Simulation summary

Compound  Symmetry  Case  Theory  Result
wurtzite BN  -  +0.75% shear strain between [11-20] and [1-100]  non-SCC DFTB (tight binding)  E(ε) − E(0) 0.346 meV atom⁻¹; tangential stress 2.323 GPa
orthorhombic MnAlSn  Pnma  +1.6% biaxial strain in the (001) plane, other dimensions held  r2SCAN  E(ε) − E(0) 7.117 meV atom⁻¹; mean in-plane normal stress in the tension-positive convention 4.465 GPa
rhombohedral NaBiHf2O6  R3  +1% uniaxial strain along [11-20]  MACE-MPA-0 (machine-learned potential)  E(ε) − E(0) 0.781 meV atom⁻¹; uniaxial stress σ (positive in tension) 1.829 GPa
monoclinic SiO2  P21/c  -0.8% biaxial strain in the (001) plane  PET-OMAD-S (machine-learned potential)  E(ε) − E(0) 0.238 meV atom⁻¹; mean in-plane normal stress in the tension-positive convention -0.249 GPa
rhombohedral RbCO3  R-3c  -1.2% biaxial strain in the (11-20) plane  PBEsol  E(ε) − E(0) 0.373 meV atom⁻¹; mean in-plane normal stress in the tension-positive convention -0.269 GPa
MgCN2  R-3m  +0.5% uniaxial strain along [0001]  CHGNet 0.3.0 (machine-learned potential)  E(ε) − E(0) 0.206 meV atom⁻¹; uniaxial stress σ (positive in tension) 1.244 GPa
CdI2-type SiS2  -  +2.25% uniaxial strain along [11-20], other dimensions held  PBEsol+D3  E(ε) − E(0) 4.992 meV atom⁻¹; uniaxial stress σ (positive in tension) 4.355 GPa
trigonal SnBi4S7  P-3m1  -1.2% uniaxial strain along [11-20]  r²SCAN+rVV10  E(ε) − E(0) 0.867 meV atom⁻¹; uniaxial stress σ (positive in tension) -0.895 GPa
rhombohedral Li4AgCl5  R3m  -1% uniaxial strain along [1-100]  PET-MAD-S 1.6 (machine-learned potential)  E(ε) − E(0) 0.153 meV atom⁻¹; uniaxial stress σ (positive in tension) -0.207 GPa
MgLaCuP2  P3m1  -0.8% biaxial strain in the (11-20) plane  PET-MAD-S 1.6+D3(BJ) (machine-learned potential)  E(ε) − E(0) 1.194 meV atom⁻¹; mean in-plane normal stress in the tension-positive convention -1.236 GPa
orthorhombic ordered Ge0.5Si0.5O2  Cmmm  +1.5% shear strain between [001] and [100]  LAK  E(ε) − E(0) 1.455 meV atom⁻¹; tangential stress 3.556 GPa
hexagonal ordered Si0.5Sn0.5  P63mc  +2% biaxial strain in the (0001) plane, other dimensions held  MS-PBEl  E(ε) − E(0) 10.04 meV atom⁻¹; mean in-plane normal stress in the tension-positive convention 2.929 GPa
cubic Li2O  Fm-3m  +1.6% uniaxial strain along [110]  rigid-ion Morse (force field)  E(ε) − E(0) 0.971 meV atom⁻¹; uniaxial stress σ (positive in tension) 2.364 GPa
triclinic ordered Sr0.5Ca0.5Sb2  P-1  +0.5% biaxial strain in the (001) plane  PBEsol  E(ε) − E(0) 0.348 meV atom⁻¹; mean in-plane normal stress in the tension-positive convention 0.425 GPa
ZnTlAlSe3Te  P1  -0.5% biaxial strain in the (001) plane  PET-MAD-S 1.6 (machine-learned potential)  E(ε) − E(0) 0.281 meV atom⁻¹; mean in-plane normal stress in the tension-positive convention -0.316 GPa
ScInAl2N4  R-3m  -3.6% biaxial strain in the (0001) plane, other dimensions held  PET-OMAD-S (machine-learned potential)  E(ε) − E(0) 50.52 meV atom⁻¹; mean in-plane normal stress in the tension-positive convention -24.62 GPa
InGa4PAs4  R3m  +0.75% biaxial strain in the (0001) plane  PBEsol  E(ε) − E(0) 1.193 meV atom⁻¹; mean in-plane normal stress in the tension-positive convention 1.084 GPa
SnSi7  P3m1  +3.6% biaxial strain in the (0001) plane, other dimensions held  GFN1-xTB (tight binding)  E(ε) − E(0) 28.19 meV atom⁻¹; mean in-plane normal stress in the tension-positive convention 4.855 GPa
trigonal ordered Sc0.5In0.25Ga0.25N  P3m1  +0.8% uniaxial strain along [0001]  MACE-MPA-0+D3(BJ) (machine-learned potential)  E(ε) − E(0) 0.290 meV atom⁻¹; uniaxial stress σ (positive in tension) 0.842 GPa
beta-HfMo2O8  C2/c  +2% biaxial strain in the (001) plane  r2SCAN  E(ε) − E(0) 6.152 meV atom⁻¹; mean in-plane normal stress in the tension-positive convention 3.648 GPa
trigonal ordered Mg0.5Hg0.5Se0.75Te0.25  P3m1  -1% biaxial strain in the (0001) plane  PBEsol  E(ε) − E(0) 1.382 meV atom⁻¹; mean in-plane normal stress in the tension-positive convention -0.764 GPa
trigonal MgCdSnS3  P3m1  +0.5% biaxial strain in the (11-20) plane  r2SCAN  E(ε) − E(0) 0.414 meV atom⁻¹; mean in-plane normal stress in the tension-positive convention 0.625 GPa
triclinic Sn3As2SeS5  P1  +0.5% biaxial strain in the (010) plane  PET-OMAD-S (machine-learned potential)  E(ε) − E(0) 0.188 meV atom⁻¹; mean in-plane normal stress in the tension-positive convention 0.225 GPa
alpha-GeTe  -  +5.4% shear strain between [11-20] and [1-100]  optPBE-vdW  E(ε) − E(0) 8.280 meV atom⁻¹; tangential stress 1.676 GPa